Computed values

HSE06 gives NaCs2NF6 (Fm-3m) a lattice parameter a of 8.619 Å, a calculated density of 4.324 g cm⁻³, an average nearest-neighbor distance of 2.135 Å, a minimum distance from Cs to its nearest neighbors of 3.066 Å and a distance from cesium to the furthest atom in its first coordination sphere of 3.066 Å.

PET-MAD-S 1.6+D3(BJ) (machine-learned potential) predicts that C4F6 (R-3m) has a V/N of 13 Å³/atom.